- Na2LaYS4 (I-4m2): r²SCAN formation energy -2.13 eV per atom
- GaAlTe3 (Cmc2_1): rev-vdW-DF2 formation energy -0.33 eV per atom
- C2H6Cd (P2_1/c): vdW-DF3-opt2 formation energy -0.01 eV per atom
- CaTiN2 (Pmmn): BLYP formation energy -1.79 eV per atom
- Co12Ag3Pd (P-6m2): MACE-MPA-0 (machine-learned potential) formation energy 0.21 eV per atom
- Ga2Si2O7 (C2/m): r²SCAN formation energy -2.57 eV per atom
- W5VN6 (P3m1): HSE formation energy -0.10 eV per atom
- Ba2AlP2 (Cmc2_1): optB88-vdW (remark: doubtful: it includes the strain energy of another functional's geometry) formation energy -1.03 eV per atom
- Tl2CdGeO4 (I-4): DFT-LDA (remark: doubtful: it includes the strain energy of another functional's geometry) formation energy -1.31 eV per atom
- ordered HgS0.25Se0.5Te0.25 (I-42m): PET-OMAD-S (machine-learned potential) formation energy -0.17 eV per atom
- Na4CdAs2 (R-3m): PET-OMAD-S+D3(BJ) (machine-learned potential) formation energy -0.32 eV per atom
- TaCo4Cu (F-43m): RPA@PBEsol (remark: doubtful: it includes the strain energy of another functional's geometry) formation energy 0.01 eV per atom
- CoPd4Ni2Ag (P4mm): MACE-MPA-0 (machine-learned potential) formation energy 0.03 eV per atom
- MgMn4Se2Te3 (I-4m2), ferromagnetic configuration: r²SCAN formation energy -0.78 eV per atom
- Mg2CdHg2Te5 (C222): r²SCAN formation energy -0.61 eV per atom
- La2PdCu (P4/mmm): PET-OMAD-S (machine-learned potential) formation energy -0.54 eV per atom